formula, space group, system, experiment, functional, remark, formation energy [eV per atom]
tetragonal SiS2, I-42d, -, "SiS2 (Ibam): formation enthalpy = -250.6 kJ/mol, or -0.8658 eV/atom (298 K)", hybrid DFT (HSE06), doubtful: it includes the strain energy of another functional's geometry, -0.70
Ta3VC2Si2, Pm, -, -, AM05, doubtful: it includes the strain energy of another functional's geometry, -0.51
NaLiMgSe2, P3m1, -, -, MS1, -, -1.33
NaScAg2Cl6, R3, -, -, DFT (LDA), doubtful: it includes the strain energy of another functional's geometry, -1.50
SnGe2O6, P-31m, -, -, DFT (r2SCAN), -, -1.81
Pb₂Fe, P4₂/mnm, -, -, hybrid DFT (HSE06), not the ground state, 0.39
δ-Al₃Pd₂, -, -, -, r²SCAN-L, -, -0.73
Al₂MoNb₃C₂, P3m1, -, -, PET-OMAD-S (machine-learned potential), -, -0.49
Sr2AuCu, Fm-3m, -, -, SCAN, -, -0.42
Zr₂VSe₂S₄, C2/m, -, -, DFT (LDA), doubtful: it includes the strain energy of another functional's geometry, -1.26
ordered WS₁.₅Se₀.₅, Imm2, -, -, PET-OMAD-S (machine-learned potential), -, -0.61
Rh₄MgCa₃N₄, I4̄2m, -, -, DFT (r2SCAN), -, -0.60
GaCdIr₂, P4/mmm, -, -, optB86b-vdW, -, -0.13
Cd2HgZnSe4, P3m1, -, -, BLYP, -, -0.63
ordered CdPbSe₀.₅Te₁.₅, P3m1, -, -, WC, doubtful: it includes the strain energy of another functional's geometry, -0.27
AgMgSbO4, I-4, -, -, DFT (r2SCAN), -, -1.47
VNbHfN₃, P312, -, -, DFT-PBEsol, -, -1.23
Li₂CsTeCl, I4mm, -, -, DFT (LDA), -, -1.46
CuAuZnGeTe4, I-4, -, -, PET-MAD-S 1.6 (machine-learned potential), -, -0.19
MgHfB₄, P6/mmm, superlattice with 2/2 periodicity, -, DFT (r2SCAN), -, -0.62
Cs2SnCl4IBr, I4mm, -, -, PBEsol+D3(BJ)-ATM, -, -1.63
VRh2Cu, Ama2, -, -, DFT (r2SCAN), -, -0.27
Al₂CuPt₂, P3m1, -, -, MS-PBEl, -, -0.73
CuPdPtHf, I4̄m2, -, -, r²SCAN+rVV10, -, -0.80
Ba2LaZrO6, C2/m, -, -, DFT (r2SCAN), -, -3.19
TiLi₂K₂Te₄, C222, -, -, SCAN+rVV10, -, -1.07
InBSb₂, R3m, -, -, DFT (r2SCAN), -, 0.32
CaP4, P21/c, -, -, DFT-PBEsol, -, -0.49
ordered InAs₀.₅Sb₀.₅, P3m1, -, -, hybrid DFT (HSE06), -, -0.26
ScInN2, Cm, -, -, DFT (r2SCAN), -, -1.00
BeCsAs, C2/m, -, -, r²SCAN+rVV10, -, -0.59
ordered Cd₀.₅Hg₀.₅Se₀.₅S₀.₅, Cc, -, -, vdW-DF3-opt2, -, -0.39